Computed values

optB86b-vdW gives a bilayer of boron phosphide on MoSSe (S-Mo-Se from the bottom) in AbA Ab stacking (sites lettered from the bottom, anions in capitals, strained to a common lattice) (remark: not checked against measurements; sensitive to the choice of valence shells) an E − E(AbA Bc) of 46.93 meV per unit cell and an interlayer distance between facing atomic planes of 3.683 Å.